First-principles data

YSc2Zn intermetallic [P4mm] was studied in BEEF-vdW, where its density of states within about 0.4 eV of the Fermi level equals 1.415 states/eV per atom.

ScAg4 intermetallic [I4/m] was studied in DFT (r2SCAN), where its density of states within about 0.4 eV of the Fermi level equals 0.337 states/eV per atom.

Within MS-PBEl, the vanadium germanide V7Ge [Pm-3] is found to have a density of states within about 0.4 eV of the Fermi level of 1.018 states/eV per atom.

A Bi-on-W substitution (site 3 of 3) in hafnium tungsten nitride HfW3N2 [P4mm] (with 16.7% bismuth) was studied in r2SCAN+SOC, where its density of states within about 0.4 eV of the Fermi level equals 0.367 states/eV per atom.

Sc2Pd3Sn2 [R3m] was studied in DFT (PBEsol), where its density of states within about 0.4 eV of the Fermi level equals 0.590 states/eV per atom.

Cd substituting for Ge in beta-MoGe2 [I4/mmm] (1 in 18) was studied in HSE12s, where its density of states within about 0.4 eV of the Fermi level equals 0.272 states/eV per atom.

Within DFT (LDA), a S-on-O substitution (next to 4 Ga) in copper gallium oxide CuGa5O8 [F-43m] (1 in every 16 substituted) is found to have a density of states within about 0.4 eV of the Fermi level of 0.297 states/eV per atom, a net spin moment of the cell of 0.000 μB and a largest spin moment on one atom of 0.000 μB.

Within LDA (VWN), the zirconium vanadium telluride Zr3VTe8 [R-3m] is found to have a density of states within about 0.4 eV of the Fermi level of 0.529 states/eV per atom, a spin polarisation near the Fermi level of 38.20 % and a largest spin moment on one atom of 1.492 μB.

CdCu2GeSe2Te2 [Fmm2] was studied in DFT (r2SCAN), where its density of states within about 0.4 eV of the Fermi level equals 0.102 states/eV per atom.

Within DFT (PBEsol), a neutral Mo-site vacancy (site 2 of 2) in Mo2TiSi2C5 [R3m] (40-atom supercell) is found to have a density of states within about 0.4 eV of the Fermi level of 0.334 states/eV per atom.

Within DFT (PBEsol), Ag substituting for Ru (next to 6 Sc and 2 Sn) in Sc2Ru3Sn [P-3m1] (1 in 18) is found to have a density of states within about 0.4 eV of the Fermi level of 0.682 states/eV per atom.

Within HISS, ZrHfAs2S2 [C2] is found to have a density of states within about 0.4 eV of the Fermi level of 0.101 states/eV per atom.

A Gd-on-Mo substitution (site 1 of 2) in molybdenum mononitride [P6_3/mmc] (1 in every 16 substituted) was studied in TM, where its density of states within about 0.4 eV of the Fermi level equals 0.390 states/eV per atom, its spin polarisation near the Fermi level equals -0.38 %, its net spin moment of the cell equals 6.425 μB and its largest spin moment on one atom equals 6.633 μB.

Within AM05, neutral H in an interstitial position in La3Au2Ag3 intermetallic [P-62m] (24-atom supercell) is found to have a density of states within about 0.4 eV of the Fermi level of 0.711 states/eV per atom.

Substitutional Hf in fcc gold (1 in every 27 substituted) was studied in vdW-DF2, where its density of states within about 0.4 eV of the Fermi level equals 0.362 states/eV per atom.

Within DFT (PBEsol), La2Y4LiAg5 intermetallic [I4/mmm] is found to have a density of states within about 0.4 eV of the Fermi level of 0.943 states/eV per atom and an energy of mixing from LaY2Ag3 and LaY2Li3 in the P4/mmm structure of -11.59 meV/atom.